Calculated properties

crystal  space group  case  theory  remark  ²⁹Si isotropic hyperfine coupling constant [MHz]  silicon-29 dipolar hyperfine coupling constant (A∥ − A_iso)/2 [MHz]
Si  -  chlorine interstitial, charge 0, spin 1/2, about C2 symmetry, nucleus: Si with 4 Si at 2.35 to 2.36 Å, 3.25 Å from the atom with the most spin, mean of 2 alike  HSE06 hybrid DFT  the cell is far too small for this state; sensitive to the k-mesh; the isotropic part lacks core polarization  -17.3  0.42
4H-SiC  P63mc  boron-carbon pair (B_Si–C_Si), 4H polytype, charge 0, spin 1/2, on the quasi-cubic site of Si and the quasi-cubic site of Si, about C1 symmetry, nucleus: Si with 4 C at 1.88 to 1.92 Å, 4.31 Å from the atom with the most spin  HSE06 hybrid DFT  the isotropic part lacks core polarization  -16.4  -2.56